Computed values

CCSD(T)//ωB97X-D3(BJ) gives the gas-phase dissociative electron attachment e⁻ + PF4 → PF3⁻ + F (remark: not checked against measurements) a thermochemical threshold energy at 0 K of 2.77 eV.

HSE06 on r²SCAN+rVV10 geometries predicts that polar o-HfO2 with 75% of the cations replaced by Zr (stress-free, one quasi-random Zr24Hf8O64 cell, uniform polarization reversal with the polar and spacer layers swapping roles) (remark: another path to the same state is lower) has a theoretical band gap (at the transition state) of 6.33 eV.